Simulation summary

At the r²SCAN level, TaV6Al (space group Amm2) shows a plasma frequency of 2.89 eV, a rms Fermi velocity of 2.09 ×10⁵ m/s, a resistivity times mean free path of 14.1 ×10⁻¹⁶ Ω m², a lowest plasma frequency of 2.34 eV, a highest plasma frequency of 3.57 eV and a resistivity times mean free path along best axis of 10.2 ×10⁻¹⁶ Ω m².
According to r²SCAN, Sr$_{4}$Pd$_{4}$Sn$_{3}$ (space group C2/c) has a plasma frequency of 2.34 eV, a rms Fermi velocity of 3.60 ×10⁵ m/s, a resistivity times mean free path of 35.3 ×10⁻¹⁶ Ω m², a lowest plasma frequency of 2.09 eV, a highest plasma frequency of 2.75 eV and a resistivity times mean free path along best axis of 26.5 ×10⁻¹⁶ Ω m².
At the r²SCAN level, Zr4MoCu3 (space group P4/mmm) shows a plasma frequency of 3.66 eV, a rms Fermi velocity of 3.75 ×10⁵ m/s, a resistivity times mean free path of 14.6 ×10⁻¹⁶ Ω m², a lowest plasma frequency of 2.38 eV, a highest plasma frequency of 4.15 eV and a resistivity times mean free path along best axis of 11.6 ×10⁻¹⁶ Ω m².
According to r²SCAN, ScIrAl (space group Pnma) has a plasma frequency of 3.57 eV, a rms Fermi velocity of 3.89 ×10⁵ m/s, a resistivity times mean free path of 16.1 ×10⁻¹⁶ Ω m², a lowest plasma frequency of 2.20 eV, a highest plasma frequency of 4.57 eV and a resistivity times mean free path along best axis of 9.98 ×10⁻¹⁶ Ω m².